Computed values

RPBE//rev-vdW-DF2 run on CH3O* → HCHO* + H* on Pt(111) (remark: not checked against measurements) finished: surface reaction energy ΔE, each adsorbate in its own cell = -0.31 eV